[DFT-PBEsol] AlZr [Cmcm], Zr monovacancy adjacent to an interstitial N atom (remark: not checked against measurements; only metastable, as the same atoms are lower as a pair): formation energy above that of the most favorable N site, at the Zr-rich extreme where the formation energy of a native defect falls to zero = 3.82 eV, formation energy above that of the most favorable N site, at the Al-rich extreme where the formation energy of a native defect falls to zero = 2.68 eV, formation energy above that of the most favorable N site, for chemical potentials at the middle of their allowed range = 3.25 eV
[DFT-PBEsol] Mo3Al8 [C2/m], Al monovacancy adjacent to an interstitial N atom, Al vacancy at the 4i site, nearest neighbor Al at 2.68 Å, β = 101° (remark: not checked against measurements): formation energy above that of the most favorable N site, at the Al-rich extreme where the formation energy of a native defect falls to zero = 2.07 eV, formation energy above that of the most favorable N site, at the Mo-rich extreme where the formation energy of a native defect falls to zero = 1.12 eV, formation energy above that of the most favorable N site, for chemical potentials at the middle of their allowed range = 1.57 eV